First-principles data

| formula | symmetry | case | method | remark | result |
|---|---|---|---|---|---|
| isolated neutral Mn–Lu atom pair | - | lowest electronic state found, the interaction energy over the bare nuclei's repulsion | scalar-relativistic r2SCAN | not checked against measurements | screening function (0.7 Å apart) 0.0175; screening function (0.8 Å apart) 0.0111; screening function (0.9 Å apart) 0.00708; screening function (1 Å apart) 0.00459; screening function (1.1 Å apart) 0.00300; screening function (1.2 Å apart) 0.00195 |
| amorphous InGaZnO4 (cooled at 270 K/ps) | - | In atom (bonded to 5 O; 3.17 Å from the defect) at interstitial H (charge -1; as a hydroxyl; nearest metals Zn at 2.1 Å, Ga at 2.3 Å, Ga at 2.5 Å, In at 2.9 Å and In at 3.2 Å) | DFT (r2SCAN) | such values missed their lab check, which had only other elements; a learned potential made the glass; metals trap two of the electrons, and in HSE06 such forms are almost never as stable as charge +1; includes a lasting rearrangement of the glass | quadrupole coupling C_Q of ¹¹⁵In 254 MHz; field-gradient asymmetry η 0.69 |
| reaction SiH₂F-SiH₃ + HF (Si-Si cleavage, aqueous, Si cluster model) | - | 3 further explicit waters, etchant at 1 mol/L, associative path | ωB97M-V/SMD//B3LYP-D4 | this method missed its lab check | electronic energy of the reactant complex relative to the separated reactants -24.0 kJ/mol; electronic energy of the first transition state relative to the separated reactants (Si-F forms) -20.6 kJ/mol; electronic energy of the intermediate relative to the separated reactants (adduct) -26.2 kJ/mol; electronic energy of the second transition state relative to the separated reactants (Si-Si breaks and H transfer) 37.5 kJ/mol; electronic energy of the product complex relative to the separated reactants -144.7 kJ/mol |
| bixbyite indium oxide | Ia3̄, no. 206 | phosphorus substituting for oxygen, charge +1, P relaxed off the site, no free-carrier scattering | HSE06 (partly with r2SCAN force constants) + T-matrix and Boltzmann transport | the same calculation in r2SCAN missed its lab check on dopants that give free carriers; the defect's scattering is probably a little low | threshold defect concentration (lowering the lattice thermal conductivity at 300 K by 10%) 3.8e+19 cm⁻³; threshold defect concentration (lowering the lattice thermal conductivity at 300 K by 50%) 7.3e+20 cm⁻³ |
| gas-phase reaction e + CoH₂F → CoHF + H⁺ + 2e | - | - | CCSD(T)//ωB97X-D3(BJ) | not checked against measurements; some of this molecule's thresholds have a large triples correction; a ground state's spin is unsure; a species has a lower, rearranged form | thermochemical threshold energy at 0 K 14.54 eV |
| clean NiAl(110) | - | F atom (bonded to Ti) of intact adsorbed TiF4, coverage 1.08 per nm² | r2SCAN+rVV10 | - | bond length F-Ti 1.77 Å; height above the adsorbate-free surface's top heavy atom 2.9 Å |
| o-hafnium oxide | Pca2₁, no. 29 | interstitial oxygen next to hydrogen in an interstitial position, charge 0, spin 1/2, about C1 symmetry, nucleus: Hf with 8 O at 2.07 to 2.25 Å, 2.22 Å from the atom with the most spin | hybrid DFT (HSE06) | this charge is never the stable one; the electron may be partly the host's own; the isotropic part lacks core polarization | principal ¹⁷⁷Hf hyperfine value (smallest in size) -20.1 MHz; principal ¹⁷⁷Hf hyperfine value (middle in size) -21.3 MHz; principal ¹⁷⁷Hf hyperfine value (largest in size) -23.8 MHz |
| amorphous ternary oxide containing indium and zinc in a mole ratio of 1 to 2 | - | O atom (bonded to 1 In and 3 Zn; 3.58 Å from the defect) at an O vacancy (charge 0; the missing O was bonded to 1 In and 3 Zn; nearest metals In at 1.3 Å, Zn at 1.7 Å, Zn at 2.4 Å, Zn at 2.6 Å and Zn at 3.5 Å) | DFT (r2SCAN) | not checked against measurements; a learned potential made the glass; with the core hole its sign may differ | initial-state O 1s binding-energy shift (relative to its element's mean in the defect-free film) -0.48 eV; initial-state O 1s binding-energy shift (relative to the same atom without the defect) -0.11 eV |
| O interstitial in an amorphous In-Zn mixed oxide (In:Zn = 5:1 by moles of metal) | - | charge -2, as an oxide ion, with O bonded to In at 2.09 Å, In at 2.12 Å, In at 2.14 Å | DFT (r2SCAN) | a learned potential made the glass | highest harmonic wavenumber of the defect's atoms, with the host held 579 cm-1; Bader charge of that O -1.26 e |
| silicon–oxygen bond rupture by OH⁻ together with N(CH₃)₄⁺ in water for the Si(CH₃)₃–OSiH₃ cluster representing a low-k organosilicate | - | 3 further explicit waters, etchant at 1 mol/L, its parts already together, associative path | ωB97M-V/C-PCM//B3LYP-D4 | this method missed its lab check | Gibbs energy of the reactant complex relative to the separated reactants (25 °C) 33.1 kJ/mol; Gibbs energy of the first transition state relative to the separated reactants (Si-O forms, 25 °C) 61.5 kJ/mol; Gibbs energy of the intermediate relative to the separated reactants (adduct, 25 °C) 50.6 kJ/mol; Gibbs energy of the second transition state relative to the separated reactants (Si-O breaks, 25 °C) 56.3 kJ/mol; Gibbs energy of the product complex relative to the separated reactants (25 °C) -6.9 kJ/mol |
| dissociative electron attachment to gas-phase SnF₃Cl yielding SnF₂Cl⁻ + F | - | - | B2GP-PLYP-D3(BJ)//ωB97X-D3(BJ) | not checked against measurements | thermochemical threshold energy at 0 K 0.36 eV |
| α-quartz SiO2(0001) with 9.7 geminal silanols per nm², then modified (added HCl: 4.2 per nm²) | - | recoil ejection of H3O from the surface, kick along the outward normal to the group H3O as a whole, which has no covalent bonds to the surface and whose O is outermost, 1.44 nm² cell at 0 K, one trajectory after a recoil of 7.099 eV | r2SCAN molecular dynamics | - | gain in potential energy (at 6.37 fs) 0.28 eV; gain in potential energy (at 12.84 fs) 0.91 eV; gain in potential energy (at 19.56 fs) 1.62 eV; gain in potential energy (at 25.76 fs) 2.15 eV; gain in potential energy (at 33.71 fs) 2.70 eV; gain in potential energy (at 40.41 fs) 3.03 eV |
| β-Si3N4 | P63/m | Fe on Si's site, net spin 5 μB at charge -1 and 4 μB at charge -2 | DFT (r2SCAN) | - | mass-weighted displacement ΔQ between the charge states (-1/-2) 0.75 amu^½ Å; largest displacement of an atom between the charge states (-1/-2) 0.07 Å |
| amorphous Al₂O₃ surface carrying 7.2 × 10¹⁴ OH/cm² | - | band of the O-H stretch of OH bonded to two Al (the highest in wavenumber of 3 such; one mode per cell), 1.1 nm² cell | rev-vdW-DF2 | not checked against measurements; one small patch, and a learned potential made the glass | infrared intensity (per cell, field normal to the surface) 27 km/mol |
| monoclinic zirconia | - | nitrogen substituting for oxygen next to carbon substituting for oxygen, in its lowest form at each charge | DD-r2SCAN | the supercell may bias an open shell's anisotropy; not checked against measurements | lowest principal value of the elastic dipole (positive if it expands the crystal) (charge +2, Fermi level at the valence band top) -0.4 eV; middle principal value of the elastic dipole (positive if it expands the crystal) (charge +2, Fermi level at the valence band top) 1.8 eV; highest principal value of the elastic dipole (positive if it expands the crystal) (charge +2, Fermi level at the valence band top) 7.1 eV |
| cubic scandium oxide | Ia3̄, no. 206 | vacancy on the scandium sublattice next to a vacancy on the oxygen sublattice, in its lowest form at each charge | hybrid DFT (HSE06) | the supercell may bias an open shell's anisotropy; not checked against measurements | change in formation energy at a hydrostatic volume change of -1.5% (charge -2, Fermi level at the valence band top) 110 meV; change in formation energy at a hydrostatic volume change of +1.5% (charge -2, Fermi level at the valence band top) -128 meV; change in formation energy at -2% biaxial strain in the (001) plane in the most favourable orientation (charge -2, Fermi level at the valence band top) -77 meV; change in formation energy at +2% biaxial strain in the (001) plane in the most favourable orientation (charge -2, Fermi level at the valence band top) -473 meV; change in formation energy at -1% strain under uniaxial stress along [110] in the most favourable orientation (charge -2, Fermi level at the valence band top) -39 meV; change in formation energy at +1% strain under uniaxial stress along [110] in the most favourable orientation (charge -2, Fermi level at the valence band top) -104 meV |